Calculated properties

Cu3Au-type PtCu3, -1.2% axial strain in the [001] direction by DFT-PBE → density of states within about 0.2 eV of the Fermi level 0.448 states/eV per atom, mean Fermi velocity 5.131 10⁵ m/s
fcc Ca, pressure: 1.5 GPa by r²SCAN+D3(BJ) (remark: doubtful: the average over energy may be far from the value at the Fermi level itself, and can even change the other way) → density of states within about 0.2 eV of the Fermi level 1.170 states/eV per atom
L11 PtCu, +1.5% axial strain in the [0001] direction by DFT-PBEsol (remark: doubtful) → density of states within about 0.2 eV of the Fermi level 0.416 states/eV per atom
L10 PdZn (P4/mmm) by rVV10 → density of states within about 0.2 eV of the Fermi level 0.232 states/eV per atom, mean Fermi velocity 10.24 10⁵ m/s, Drude plasma energy (mean over directions) 6.946 eV, Drude plasma energy (in the basal plane) 5.957 eV, Drude plasma energy (along c) 8.588 eV, resistivity times mean free path, ρλ (mean over directions) 11.60 10⁻¹⁶ Ω m²
TaW2CN2 (P-6m2) by rVV10 → density of states within about 0.2 eV of the Fermi level 0.330 states/eV per atom
MoVN2 (P-6m2) by DFT (r2SCAN) → density of states within about 0.2 eV of the Fermi level 0.416 states/eV per atom, mean Fermi velocity 3.648 10⁵ m/s, Drude plasma energy (mean over directions) 4.313 eV, Drude plasma energy (in the basal plane) 5.208 eV, Drude plasma energy (along c) 1.241 eV, resistivity times mean free path, ρλ (mean over directions) 11.75 10⁻¹⁶ Ω m²
Ti2CuAl (I4/mmm) by DFT-PBEsol → density of states within about 0.2 eV of the Fermi level 1.162 states/eV per atom, mean Fermi velocity 3.224 10⁵ m/s, elastic constant C11 165.1 GPa, elastic constant C12 96.58 GPa, elastic constant C13 117.1 GPa, elastic constant C33 178.4 GPa
A15 V3Pt (Pm-3n) by WC → density of states within about 0.2 eV of the Fermi level 1.345 states/eV per atom
TiPt2Al (P4mm) by DFT-PBE → density of states within about 0.2 eV of the Fermi level 0.518 states/eV per atom, mean Fermi velocity 3.103 10⁵ m/s
LuAuGe (P63mc), +4.5% biaxial strain in the (0001) plane, other dimensions held by DFT (r2SCAN) → density of states within about 0.2 eV of the Fermi level 0.120 states/eV per atom, energy relative to the unstrained cell 63.16 meV/atom, mean in-plane stress, positive in tension 9.882 GPa
NaTl-type LiZn (Fd-3m) by optB86b-vdW → density of states within about 0.2 eV of the Fermi level 0.312 states/eV per atom, mean Fermi velocity 9.967 10⁵ m/s, shear modulus (Hill average) 26.95 GPa, Young's modulus (Hill average) 67.18 GPa, elastic constant C11 59.19 GPa, elastic constant C12 36.60 GPa
alpha-Sn (Fd-3m), -0.5% biaxial strain in the (001) plane by DFT (r2SCAN) → density of states within about 0.2 eV of the Fermi level 0.029 states/eV per atom, energy relative to the unstrained cell 0.382 meV/atom, mean in-plane stress, positive in tension -0.342 GPa
BP (P-6m2) by WC → density of states within about 0.2 eV of the Fermi level 0.308 states/eV per atom, mean Fermi velocity 14.11 10⁵ m/s, energy relative to the zinc blende structure 1258 meV/atom
LaPb3 (Pm-3m) by DFT (r2SCAN) → density of states within about 0.2 eV of the Fermi level 0.640 states/eV per atom
YAg2Sn (Fm-3m), constrained to the YPd2Sn lattice by optB88-vdW → density of states within about 0.2 eV of the Fermi level 0.315 states/eV per atom
RuZr3N4 (I4/mmm) by DFT (r2SCAN) → density of states within about 0.2 eV of the Fermi level 0.415 states/eV per atom, shear modulus (Hill average) 113.5 GPa, Young's modulus (Hill average) 298.1 GPa, elastic constant C11 498.4 GPa, elastic constant C12 136.6 GPa, elastic constant C13 138.6 GPa